Calculated properties

Calculations on Ta(CH3OH)(CH3O)(NH)* dissociation into Ta(CH3O)(NH)* + CH3OH* on the nitrogen-terminated (10-11) surface of ε-TaN with RPBE//rev-vdW-DF2 (remark: this method puts whole depositions too far uphill) yield a reaction energy (each species adsorbed separately) of -0.86 eV.
With r2SCAN+rVV10, we obtain for the reaction C4H9S* → C4H9* + S* at a full inhibitor layer of butanethiol (bound by BuSH → C4H9S* + ½ H2; 6.1 per nm²) on bare Co(0001) (1.47 nm² cell) (remark: this method missed its lab check on layers' densities and losses; other bonds change too; the products may lie far above their lowest places) a reaction energy (to the adsorbed products) of 0.88 eV.
Calculations on the reaction AlH(CH3)2F* → AlH(CH3)F* + CH3* on Al-terminated RuAl(100) with rev-vdW-DF2 (remark: this method puts whole depositions too far uphill) yield a reaction energy (each species adsorbed separately) of 0.00 eV.
With optB88-vdW//rev-vdW-DF2, we obtain for Al(CH3)3I(ads) → Al(CH3)3(ads) + I(ads) on the Cu(111) surface (remark: this method puts whole depositions too far uphill; an adsorbate has partly split) a reaction energy (each species adsorbed separately) of -0.22 eV.
Calculations on the reaction Si-N + HBr → Si-Br + H-N of one molecule with one Si-N bond in amorphous Si36N22C28H54 (SiCN:H, [H] = 39 at.%) (Si–N scission at a site chosen as representative, 1.76 Å bond, target Si bound to 1 H, 1 N and 2 C, leaving-group N shared by 3 Si with its other bonds at 106° and 117° to the cleaved one) with r2SCAN+rVV10 (remark: this method missed its lab check on reaction energies; the glass is a bond-switching model) yield a reaction energy (from the free gas and the empty glass, negative if favourable) of -0.99 eV.
Calculations on RuF4(ads) → RuF3(ads) + F(ads) on the Ru(0001) surface with r2SCAN+rVV10//rev-vdW-DF2 (remark: this method puts whole depositions too far uphill) yield a reaction energy (each species adsorbed separately) of -0.37 eV.
Calculations on decomposition of adsorbed Al(CH3)Cl2 to adsorbed AlCl2 and adsorbed CH3 on Al-terminated θ-CuAl2(001) with RPBE//rev-vdW-DF2 (remark: this method puts whole depositions too far uphill) yield a reaction energy (each species adsorbed separately) of 0.14 eV.
Calculations on the reaction Cl* + H* → HCl(g) (recombinative desorption) at the two atoms of one dimer (Si-Cl and Si-H) on otherwise H-covered Si(001)-2×1, with one Sb atom just under the site (2.36 nm² cell) with rev-vdW-DF2//r2SCAN+rVV10 (remark: not checked against measurements) yield a reaction energy (to the separated products) of 1.94 eV, a reaction energy (to the adsorbed products, before desorption) of 1.82 eV and a desorption energy of the gaseous product of 0.12 eV.
With r2SCAN+rVV10, we obtain for the etch step HCl(g) → Cl (on 1 Zr) + H (on 1 N) (HCl splitting its H-Cl bond, starting over Zr and N) on clean (100) surface of ZrN (in-plane supercell area: 1.36 nm2) (remark: not checked against measurements) a reaction energy (from the separated reactants to the product) of -1.95 eV.
With optB88-vdW//r2SCAN+rVV10, we obtain for the reaction N-H* + HfI4 → N-HfI3* + HI at a full inhibitor layer of butanal (bound by butanal → C4H8O*; 0.9 per nm²) on amorphous Si3N4 with 4.3 NH2 and 4.3 NH per nm² (1.16 nm² cell) (remark: not checked against measurements; its edge-sharing tetrahedra may be unusually reactive; one patch of a glass that a learned potential made; other bonds change too; the slab has a lower form) a reaction energy (from the separated reactants to the adsorbed products) of -1.89 eV and a reaction energy (from the separated reactants to the separated products) of -0.95 eV.
Calculations on the reaction SiI* + H* → HI* + Si* on Si-terminated tetragonal MoSi2(112) precovered with 7.3 Si per nm² (1.24 nm² cell) with optB88-vdW//rev-vdW-DF2 (remark: not checked against measurements; the surface itself rearranges; the layer rearranges into a lower form than its reference; an adsorbed state may be short-lived; the search may have missed a lower arrangement of the layer) yield a reaction energy (each species adsorbed separately) of 1.39 eV.
Calculations on the reaction PH2* → PH* + H* (decomposition of an adsorbed fragment; the group's H moves to a surface Ge atom that is two bonds from its site, and its P atom bonds to a surface Ge atom that is two bonds from its site) at the two atoms of one dimer (Ge-PH2 and Ge-H) on otherwise clean Si(001)-2×1, with its top layer of Ge (2.36 nm² cell) with HSE06-D3(BJ)//r2SCAN+rVV10 (remark: not checked against measurements) yield a reaction energy (to the product, at the best site found) of 0.03 eV.